DFT results

Task: estimate the GGA-PBEsol result for MgSiTe3(001) surface in P-1, #2.
Answer: work function φ 5.57 eV

Q: What does r²SCAN give for SrCuAl3(110) surface in I4mm, #107?
A: The work function φ is 3.72 eV.